DFT results

compound  space group  theory  interband ε2 averaged over 800–2500 nm
Co1 Ga5  I4/mcm  r2SCAN meta-GGA  30
Co2PtSb6  P-31m  r2SCAN meta-GGA  20
Co1 Ti2 Zr1  Pnma  r2SCAN meta-GGA  44
Sc1 Si2 Y3  Immm  r2SCAN meta-GGA  17
Ba2 Ir2 N1 Sn2  C2/m  r2SCAN meta-GGA  15
Rh5GeSi2  Pbam  r2SCAN meta-GGA  36
Ge3 Pt6 Sr2  P-62m  r2SCAN meta-GGA  31
Ti3MoGa4  Pmn21  r2SCAN meta-GGA  39
Ga2 Pd1 Si1 Sr1  Imm2  r2SCAN meta-GGA  18
B4 Ce1  P4/mbm  r2SCAN meta-GGA  22
La2MgPt2  P4/mbm  r2SCAN meta-GGA  34
Hf2C  Pnma  r2SCAN meta-GGA  27
Au2 Mg1 Mn1  P4/mmm  r2SCAN meta-GGA  30
Co1 Nb1 Ru1 Sc1  P4mm  r2SCAN meta-GGA  19
CaSc3Rh4  R-3m  r2SCAN meta-GGA  32
Hf6 N1 P2  C2/m  r2SCAN meta-GGA  32